Compound & Symmetry & System & Method & net magnetization [μ_B/atom] \\
\hline
MnAs(0 0 1) surface & #62 & 6.0 Å slab & DFT-PBEsol & 1.17 \\
bcc Fe & Im-3m & (110) surface, 22.0 Å film & DFT (LDA) & 2.20 \\
NiAs-type CrSb(11$\bar{2}$0) surface & #194 & 4.0 Å slab & DFT-PBE & 1.50 \\
Fe$_2$Co$_3$ & #139 & - & DFT-PBE & 2.10 \\